DFT results

Calculations on Mn on Ge's site in rutile GeO2 (P42/mnm) (charge -1, spin 2, about D2h symmetry, nucleus: Ge with 6 O at 1.87 to 1.93 Å, 3.41 Å from the atom with the most spin, mean of 4 alike) with r2SCAN on HSE06 geometries (remark: the isotropic part lacks core polarization) yield an a_iso(⁷³Ge) of -1.17 MHz and a uniaxial part (A∥ − A_iso)/2 of the Ge-73 hyperfine tensor of -0.09 MHz. With HSE06 on r2SCAN geometries, we obtain for an O atom (bonded to 2 Ga and 1 Zn at 1.87 to 1.96 Å) in a-Ga-Zn-O (cation ratio Ga:Zn = 5:1) (defect-free, quenched sample 8) (remark: such values missed their lab check; a learned potential made the glass) a C_Q(¹⁷O) of 6.12 MHz. With ωB97M-V//ωB97X-D3(BJ), we obtain for the gas-phase oxidative-addition pathway from IrCl(CO)2 + CH3CH2I to Ir(C2H5)ClI(CO)2 a ratio of the Eckart tunneling-corrected to the uncorrected rate constant for the highest TS at 100 °C of 1.1, a ratio of the Eckart tunneling-corrected to the uncorrected rate constant for the highest TS at 200 °C of 1, a ratio of the Eckart tunneling-corrected to the uncorrected rate constant for the highest TS at 300 °C of 1 and a ratio of the Eckart tunneling-corrected to the uncorrected rate constant for the highest TS at 400 °C of 1. With DFT-r2SCAN, we obtain for an ordered alloy with Se on 1 of 16 Cu sites in Cu (Fm-3m) (neutral Cu15Se cell of symmetry Im-3m, in tension along [110], other stresses relaxed) a lateral strain normal to both the tensile axis and [001] at 8.8% elongation of 1.7 %, a lateral strain normal to both the tensile axis and [001] at 9.4% elongation of 1.9 % and a lateral strain normal to both the tensile axis and [001] at 10% elongation of 2.1 %. With r2SCAN+rVV10, we obtain for a surface Si atom (bonded to 3 Si, and to Cl of the adsorbate; 1.2 Å below the adsorbate-free surface's top heavy atom) beside reacted MoO2Cl2 (split into ClMoO2 (on Si) and Cl (on Si)) on clean Si(111)-(2×2) adatom–rest-atom surface (coverage 0.65 per nm²) (remark: the real surface's full reconstruction is left out; other products may be lower) a minimum Si–Si bond length of 2.32 Å, a maximum Si–Si bond length of 2.35 Å and a r(Si_surf–Cl_ads) of 2.09 Å. With ωB97M-V/SMD//B3LYP-D4, we obtain for the wet-etch step in which liquid water breaks the Si-C bond of Si(OH)3-CH2SiH3 (cluster model for SiC or SiCO) (6 further explicit waters, in pure water, associative path) (remark: this method missed its lab check; the change with temperature is unreliable) a ΔG‡ at 80 °C (maximum rise in G from the reactants or any prior minimum) of 188.1 kJ mol⁻¹, a log10(k_Eyring/s⁻¹) per bond at 80 °C in pure water of -15.0, a ΔG‡ at 160 °C (maximum rise in G from the reactants or any prior minimum) of 205.0 kJ mol⁻¹ and a log10(k_Eyring/s⁻¹) per bond at 160 °C in pure water of -11.8. Calculations on an N atom (bonded to 2 Al at 1.89 to 2.15 Å and 2 Ga at 1.94 to 1.96 Å; 3.2 Å from the defect's centre; 0.8 Å into the Al0.25Ga0.75N from the interface at the N face (000-1) of Al0.25Ga0.75N) at an N dangling bond (backed by three Al) (charge 0; spin moment 1 μB; 1.3 Å into the Al0.25Ga0.75N from the interface at the N face (000-1) of Al0.25Ga0.75N) in a stack of Al2O3 on Al0.25Ga0.75N(0001) with PBEsol ΔSCF on HSE06 geometries (remark: atoms' shifts narrowly missed their lab check; one small model of the interface; the glass has partly ordered) yield an initial-state part of ΔEB(N 1s) w.r.t. the mean EB of interior sites in Al0.25Ga0.75N with the defect absent of -0.43 eV and a final-state contribution to the N 1s binding-energy shift relative to the mean line inside defect-free Al0.25Ga0.75N of 0.02 eV. Calculations on N diffusion toward the bulk at the Ru(10-11) surface (1.5 N atoms/nm², from its most stable site up to 2.15 Å deep to that 2.15 to 4.3 Å deep) with r2SCAN+rVV10 on rescaled rev-vdW-DF2 geometries (remark: the same calculation in rev-vdW-DF2 missed its lab check) yield an effective barrier for the overall process, ZPE not included of 1.94 eV. Calculations on SiF3N(CH3)2 adsorbed on Co/Si-terminated CoSi2(110) with optB88-vdW//rev-vdW-DF2 (remark: the same calculation in rev-vdW-DF2 missed its lab check on binding energies) yield a Gibbs free energy change on adsorption (harmonic) at 200 °C and 10 Pa of 0.70 eV, a Gibbs free energy change on adsorption (harmonic) at 300 °C and 10 Pa of 0.97 eV and a Gibbs free energy change on adsorption (harmonic) at 400 °C and 10 Pa of 1.24 eV. With PBEsol on rescaled r2SCAN geometries, we obtain for a suspended (110)-oriented film, 2.94 nm in thickness, of molybdenum disilicide (I4/mmm) (13 atomic layers, with 5.6 F atoms/nm² adsorbed in an ordered layer on the top face) (remark: this method missed its lab check on elements' work functions) a (Φ_top + Φ_bottom)/2 of 4.91 eV. Calculations on the reaction H2O* + O* → 2 OH* on Ni-terminated δ-Ni2Si(100) (axes b < a < c) precovered with 15.3 Si per nm² (1.05 nm² cell) with r2SCAN+rVV10//rev-vdW-DF2 (remark: the same calculation in rev-vdW-DF2 missed its lab check on clean surfaces' barriers; a lower minimum lies just before the saddle; the top lies below the separated reactants or products) yield a ΔE‡ from the separately adsorbed reactants of -0.24 eV. Calculations on an H atom (of a hydroxyl; nearest O at 0.993 and 1.79 Å; its O has In at 2.12 Å (which has 5 O), In at 2.21 Å (6 O)) at interstitial H (charge +1; as a hydroxyl; nearest metals In at 2.6 Å, In at 2.7 Å, In at 2.8 Å, In at 2.9 Å and In at 3.1 Å) in a-In-Zn-O (cation ratio In:Zn = 5:1) with DFT-r2SCAN (remark: such values missed their lab check, which had only other elements; a learned potential made the glass) yield an electric quadrupole coupling constant C_Q of the ²H nucleus of 0.214 MHz and a ηQ of 0.07.